{"compound": "Bi3ScO6", "space_group": "R-3", "system": "interstitial Ni", "method": "the study of a defect (r2SCAN, against HSE06's band edges)", "defect formation energy at mid-gap under the most favorable growth conditions [eV]": 1.19, "midgap interstitial formation energy E_form relative to the elemental phase [eV]": 0.99}
{"compound": "ordered MgGe0.5Si0.5N2", "space_group": "Pmn2_1, no. 31", "system": "Co(Si)", "method": "the study of a defect (r2SCAN, against HSE06's band edges)", "defect formation energy at mid-gap under the most favorable growth conditions [eV]": 2.86}